face-centered cubic Ag
functional: DFT-PBEsol
remark: doubtful
mean NN distance: 2.865 angstrom